Simulation summary

| formula | space group | case | functional | result |
|---|---|---|---|---|
| shandite Rh3Sn2S2 | R-3m | - | DFT-LDA | formation energy -0.58 eV atom⁻¹ |
| InNi3(11-20) | No. 194 | - | r²SCAN | work function 4.24 eV |
| MnMoZr | No. 63 | - | time-dependent r²SCAN | main EELS peak energy (TDDFT) 20.2 eV |
| Cs2K2Cd3O5 | P-1 | (110) surface | r²SCAN | specific surface energy 0.38 J m⁻² |
| Fe3W3C | No. 227 | - | r²SCAN | ratio of the second-largest to the largest principal plasma energy 1; planar-surface αs 39 %; visible light transmission (VLT) at 200 nm film thickness 0.00 %; plasmonic quality factor −ε1/ε2 at 555 nm 0.03; R(555 nm) 59 %; reflectance contrast between polarisations at 555 nm 0 points |
| GaFeTa4(100) | No. 124 | - | r²SCAN | specific surface energy 2.53 J m⁻² |
| CdAuZr | No. 194 | - | r²SCAN | atomic volume 19.8 A^3/atom |
| Ruddlesden–Popper Ti3Gd2Na2O10 | - | - | r²SCAN+U | lowest optical phonon frequency at Γ -104 cm⁻¹ |
| CuCoFe2 | No. 139 | - | Meep, on r²SCAN | wire-grid extinction ratio (ER) at λ = 193 nm 13.0 dB; wire-grid transmittance T at λ = 193 nm 26 % |
| ZnMg2S3 | No. 9 | temperature: 300, mass of: Zn, mass: 24.3 | Boltzmann equation in r²SCAN, with Zn's mass set to 24.3 | directionally averaged κL at 300 K from the r2SCAN phonon BTE with one element's mass altered 28.35 W/(m K); r2SCAN Boltzmann-transport lattice thermal conductivity κl along the best-conducting direction at 300 K after mass substitution on one element 29.89 W/(m K); κ_lat along the lowest-conductivity axis (T = 300 K, BTE, r²SCAN, mass of one atomic species changed) 26.94 W/(m K); κ_lat anisotropy ratio (max/min) at 300 K from the r2SCAN phonon BTE with mass substitution on a single element 1.11; isotopically pure average lattice thermal conductivity at 300 K (r2SCAN, BTE, one element's mass changed) 29.62 W/(m K); mean relative phonon linewidth at 300 K (BTE, r2SCAN, one element's mass changed) 0.66 % |
| CrV2Ti(110) | No. 71 | - | r²SCAN | specific surface energy 2.54 J m⁻² |
| Zn2SrO3 | No. 31 | - | r²SCAN, of the electrons alone, at long wavelengths | Δn 0.056; real part of the refractive index 1.989 |
| GaMg2AgTe4 | No. 121 | - | Boltzmann equation in r²SCAN | wave-like tunneling fraction of the lattice thermal conductivity at 300 K from the Boltzmann transport equation with r2SCAN 2.72 %; κph anisotropy ratio (max/min, 300 K, r2SCAN-BTE) 1.01; lowest directional κL at 300 K (r2SCAN, phonon BTE) 2.70 W/(m K); mean relative spectral width of the phonon modes at 300 K from Boltzmann transport theory at the r²SCAN level 1.52 %; lattice thermal conductivity (κxx + κyy + κzz)/3 at 300 K in r2SCAN 2.71 W/(m K) |
| Zn3NbZr4 | No. 123 | - | r²SCAN | formation energy -0.21 eV atom⁻¹ |
| Hf3Ge2 | No. 127 | - | r²SCAN | bulk elastic modulus 143 GPa |
| ordered ScSe0.75S0.25 | No. 65 | - | r²SCAN | net magnetization 0.00 μB/atom |
| AsPO5 | No. 92 | - | r²SCAN | net magnetization 0.00 μB/atom |
| scheelite-type AgTcO4 | I41/a | - | r²SCAN | optical dielectric constant calculated with r2SCAN 5.12 |
| ScSbTe3 | No. 160 | - | r²SCAN+rVV10 | density 5.86 g/cm³; formation energy ΔEcp relative to the most competing phases 15 meV/atom; cohesive energy 3.67 eV atom⁻¹ |
| Ti3MoGa2 | P-3m1 | - | GGA-PBEsol | bulk elastic modulus 155 GPa |
| BiZr2Sc | No. 63 | - | anisotropic Eliashberg theory in r²SCAN | Tc (anisotropic Eliashberg, r2SCAN) 1.3 K |
| SrPd2Ga2 | P4/nmm | (100) surface | r²SCAN | specific surface energy 0.97 J m⁻² |
| ordered MoTe0.5S1.5 | No. 156 | - | Boltzmann equation in r²SCAN+rVV10 | wave-like tunneling fraction of the lattice thermal conductivity at 300 K from the Boltzmann transport equation with r2SCAN 0.09 %; κph anisotropy ratio (max/min, 300 K, r2SCAN-BTE) 46.24; lattice thermal conductivity along the least conductive direction at 300 K (dispersion-corrected r2SCAN) 1.27 W/(m K); average frequency-normalised phonon broadening at 300 K from r2SCAN including dispersion interactions 0.3 %; directionally averaged lattice thermal conductivity κL at 300 K from the r2SCAN phonon BTE 39.49 W/(m K) |
| Mn4Sr7O13 | No. 14 | - | r²SCAN+U | net magnetization 0.00 μB/atom |